Formula, System, Theory, Remark, Result
clean Al(111) single-crystal surface, "ordered monolayer of the sulfonic acid C4H10O3S (R-SO3H → RSO3* + ½ H2, R = butyl), grafting density 4.84 molecules/nm², 1 per simulation cell", rev-vdW-DF2, -, number of gauche dihedrals in the tail chains 0 per cell; mean count of surface attachment bonds 2 per molecule; bond length ⟨r(O_mol–Al_surf)⟩ 1.98 Å
a-InGaO (In:Ga = 1:2), O vacancy holding one H (charge -1; with two electrons trapped on metals), r²SCAN, not checked against measurements; a learned potential made the glass; with the core hole its sign may differ; some sites may ionize in a larger cell; some sites aren't minima in HSE06; some sites include a lasting rearrangement of the glass; most sites are probably less stable than at charge +1, "1σ of ΔE_B(O 1s, initial state) over 25 sites, each averaged over O within 4 Å of the defect, referenced to those atoms without the defect 0.12 eV"
tetragonal rutile tin dioxide, "V_Sn-mediated Ta_Sn diffusion, path: the lowest for long-range travel along one line, charge -3", HSE06, not checked against measurements, "activation energy for migration 3.85 eV; migration volume (positive if pressure raises the barrier) 2.6 Å^3; slope of migration energy vs. tensile biaxial strain in the (001) plane -83 meV/%; minimum strain derivative of the migration barrier over orientations, uniaxial stress along [100] (tensile strain positive) -89 meV/%; max. dE_m/dε over orientations (uniaxial stress ∥ [100], tensile ε > 0) 55 meV/%"
amorphous phase of In-Ga-Zn-O with 3:2:1 cation stoichiometry, "In atom (bonded to 7 O; to 6 O without the defect; 2.75 Å from the defect) at interstitial H (charge -1; as a hydroxyl; nearest metals Ga at 2.6 Å, Ga at 2.6 Å, In at 2.6 Å, Ga at 2.6 Å and In at 2.7 Å)", HSE06 on r2SCAN geometries, "such values missed their lab check, which had only other elements; a learned potential made the glass; it may ionize in a larger cell; metals trap two of the electrons, and in HSE06 such forms are almost never as stable as charge +1", ¹¹⁵In NQCC (C_Q) -158 MHz
acid ionization [Hf(C2H3O2)2(OH)2(H2O)2](aq) ⇌ H⁺(aq) + [Hf(C2H3O2)2(OH)3(H2O)]⁻(aq), "ligand, in any protonation state: acetate", ωB97M-V/SMD//B3LYP-D4 with 12 explicit outer waters plus a DLPNO-CCSD(T) correction found without them, the same calculation in ωB97M-V/SMD missed its lab check; the method's mean absolute error on like measurements is 1.9 log units, pKa value at 25 °C 5.9
"dimerized Ge(100) (2×1) with a monolayer of H, one on each dimer atom", "O atom (in HO3; bonded to H and O) of reacted O3 (turned into HO3 (with H from the slab, on Ge)), adsorbed at a surface density of 0.78 × 10¹⁴ per cm²", r2SCAN+rVV10, other products may be lower, bond length d(O-H) 0.97 Å; O–O bond length 1.43 Å; height above the topmost non-hydrogen atom of the adsorbate-free surface 2.8 Å
(CH3)3CNH2 on (CH3)3CN-precovered Mo(110) (2.9 (CH3)3CN/nm²), 1.75 nm² of surface per periodic cell, RPBE//rev-vdW-DF2, the same calculation in rev-vdW-DF2 missed its lab check on clean surfaces, E_ads (negative if bound) 1.40 eV
Cu-decorated Σ9 (114)[1-10] symmetric tilt grain boundary in bcc W, "taking the place of tungsten atoms, 2.35 solute atoms per square nanometre", r2SCAN + Landauer transport, this method missed its lab check on pure metals' clean boundaries; the functionals differ widely on the added resistance; may not be converged, Δγ_GB (specific resistance change from the clean GB) 0 fΩ m²; resistance-area product 1.32 fΩ m²; mean probability of electron backscattering at the interface 53.5 %; Landauer conductance per unit area 0.4042 ×10¹⁵ S/m²
an extra He atom in amorphous Ta4N5, "mean over cells, no tunneling", RPBE + harmonic transition-state theory on rescaled r2SCAN geometries and vibrations, "not checked against measurements; a cell of the glass isn't fully settled; the settled glass's own saddles weren't calculated, which makes the barrier unsure; for H in metallic glasses such barriers are mostly above the measured ones; a learned potential made the glass; may be off by several orders of magnitude", log₁₀(D/m² s⁻¹) at 25 °C -53.3; log₁₀(D/m² s⁻¹) at 100 °C -43.9; log₁₀(D/m² s⁻¹) at 400 °C -27.3
perovskite BaTiO3 with 2 Nd for Ba and 2 Al for Ti in 8 formula units, "one quasi-random cell, stress-free, space group Cm, pseudocubic axes a ≤ b ≤ c, single domain at 0 K and fixed strain", r2SCAN+rVV10 with PBEsol's Born charges and ε∞, "this method missed its lab check; the cell is polar, so this may be a frozen ferroelectric's response", Tr(ε_static)/3 123; ε_s along a 237; ε_b(0) 66.8; c-axis static κ 66.8
amorphous WO3, "one N2 molecule, at one cell's lowest site, centred 2.48 Å from the nearest atom of the undisturbed glass, closest contact N to W 2.66 Å", r2SCAN on r2SCAN+rVV10 geometries, "not checked against measurements; a learned potential made the glass; bonds of the glass change; its cells are open ones, with large voids; counted from a lower form of the glass", incorporation energy relative to the isolated gas species (negative if bound) -0.11 eV
"Si0.5Ge0.5(100)-p(2×2) (clean, asymmetric-dimer model)", "C atom (in C2H5; bonded to 2 H and C, and to Si of the surface) of reacted GaEt3 (split into C4H10Ga (on Ge) and C2H5 (on Si)), adsorbed at a surface density of 0.82 × 10¹⁴ per cm²", HSE06 ΔSCF on r2SCAN+rVV10 geometries, "its lab check passed, but had no case like this; one random arrangement of the alloy; other products may be lower", binding energy E_b of the carbon 1s level with respect to the vacuum level of the surface without adsorbates (calibrated to one measured line) 288.84 eV
CH3 adsorbed on Rh(211) precovered with 9.4 CO per nm², 1.07 nm² cell, rev-vdW-DF2, "this method missed its lab check on clean surfaces; the layer rearranges into a higher form than its reference, and a lower one may exist", E_ads (negative if bound) -1.67 eV; weakening of adsorption relative to the clean surface (positive if weaker) 0.76 eV
gas-phase dissociative ionization e⁻ + GeH3(OSiMe3) → GeH2(OSiMe3) + H⁺ + 2 e⁻, -, CCSD(T)//ωB97X-D3(BJ), not checked against measurements, 0 K thermochemical threshold energy 17.17 eV
amorphous Ga2O3, "O atom (bonded to 3 Ga; 2.49 Å from the defect) at interstitial H (charge -1; as a hydroxyl; nearest metals Ga at 2.5 Å, Ga at 2.5 Å, Ga at 2.7 Å, Ga at 2.9 Å and Ga at 3.1 Å)", LAK on r2SCAN geometries, such values missed their lab check; a learned potential made the glass; metals trap two of the electrons, ¹⁷O QCC (C_Q) 5.40 MHz
4H-silicon carbide, "pair made of a substitutional Cl impurity at the C site and a Si-site vacancy (Cl_C–V_Si), at the h site of C and the k site of Si, spin moment 1 μB in charge state 0 and 0 μB in charge state -1", HSE06, such energies were too low in their lab check, "vertical emission energy for radiative capture of an electron by the defect in charge state 0 0.83 eV; E_abs for electron photoemission to the conduction band from q = -1 (vertical) 1.58 eV; photon energy of vertical emission on hole capture at charge -1, if radiative 1.56 eV; vertical photoionization energy for hole emission from charge state 0 2.31 eV"